{"compound": "Y6ZnSn2", "space_group": "P-62m", "method": "r2SCAN", "net spin moment μS from a spin-orbit calculation [μB per formula unit]": 4.30}
{"compound": "BaCdIO₆", "space_group": "#149", "method": "r2SCAN", "net spin moment μS from a spin-orbit calculation [μB per formula unit]": 1.00}
{"compound": "V₃Sb(PO₄)₆", "space_group": "#1", "method": "r2SCAN", "net spin moment μS from a spin-orbit calculation [μB per formula unit]": 2.00}
{"compound": "La₄SnGeN", "space_group": "#63", "method": "r2SCAN", "net spin moment μS from a spin-orbit calculation [μB per formula unit]": 0.48}
{"compound": "Ta2Ni9Au", "space_group": "P4/mmm", "method": "r2SCAN", "net spin moment μS from a spin-orbit calculation [μB per formula unit]": 0.39}
{"compound": "K2BaAcF8", "space_group": "I-4m2", "method": "r2SCAN", "net spin moment μS from a spin-orbit calculation [μB per formula unit]": 0.94}
{"compound": "beta-protactinium trihydride", "method": "r2SCAN", "net spin moment μS from a spin-orbit calculation [μB per formula unit]": 1.44}
{"compound": "Cs4U3Si4O17", "space_group": "Cm", "method": "r2SCAN+U", "net spin moment μS from a spin-orbit calculation [μB per formula unit]": 3.75}
{"compound": "TlSe₂Cl₆", "space_group": "#15", "method": "r2SCAN+rVV10", "net spin moment μS from a spin-orbit calculation [μB per formula unit]": 1.00}
{"compound": "Rb₄InU₃O₁₂", "space_group": "#139", "method": "r2SCAN+U", "net spin moment μS from a spin-orbit calculation [μB per formula unit]": 0.94}
{"compound": "K₂Pu₃S₆", "space_group": "#12", "method": "r2SCAN+rVV10", "net spin moment μS from a spin-orbit calculation [μB per formula unit]": 13.55}
{"compound": "Cd₃PuO₆", "space_group": "#148", "method": "r2SCAN", "net spin moment μS from a spin-orbit calculation [μB per formula unit]": 1.90}
{"compound": "Ba₆PdPt", "space_group": "#163", "method": "r2SCAN", "net spin moment μS from a spin-orbit calculation [μB per formula unit]": 0.47}
{"compound": "TlPt(PO4)2", "space_group": "R-3", "method": "r2SCAN", "net spin moment μS from a spin-orbit calculation [μB per formula unit]": 0.72}
{"compound": "Y₆RhSn₂", "space_group": "#189", "method": "r2SCAN", "net spin moment μS from a spin-orbit calculation [μB per formula unit]": 2.65}
{"compound": "K₂MgNp₃O₁₂", "space_group": "#2", "method": "r2SCAN+U", "net spin moment μS from a spin-orbit calculation [μB per formula unit]": 0.94}
{"compound": "Na₅PbO₅", "space_group": "#12", "method": "r2SCAN", "net spin moment μS from a spin-orbit calculation [μB per formula unit]": 1.00}
{"compound": "ZrTa₃Ru₄", "space_group": "#47", "method": "r2SCAN", "net spin moment μS from a spin-orbit calculation [μB per formula unit]": 1.22}
{"compound": "Ba₆Si₂Bi", "space_group": "#71", "method": "r2SCAN", "net spin moment μS from a spin-orbit calculation [μB per formula unit]": 0.77}
{"compound": "Ti₂NbSb", "space_group": "#123", "method": "r2SCAN", "net spin moment μS from a spin-orbit calculation [μB per formula unit]": 0.20}
{"compound": "Sc3Pt", "space_group": "Cmcm", "method": "r2SCAN", "net spin moment μS from a spin-orbit calculation [μB per formula unit]": 1.31}
{"compound": "Ba₈Au₂Zn", "space_group": "#1", "method": "r2SCAN", "net spin moment μS from a spin-orbit calculation [μB per formula unit]": 0.35}
{"compound": "Y₂ScAuO", "space_group": "#123", "method": "r2SCAN", "net spin moment μS from a spin-orbit calculation [μB per formula unit]": 0.19}
{"compound": "Fe₂SbAs₃", "space_group": "#6", "method": "r2SCAN", "net spin moment μS from a spin-orbit calculation [μB per formula unit]": 0.93}